Simulation summary

[HSE06@PBE] ordered Ge0.5Si0.5O2 in No. 4: calculated bandgap = 5.91 eV
[DFT-PBE] PdPtCo2O4 in P2/m, +2.25% biaxial strain in the (010) plane: volume = 10.8 A^3/atom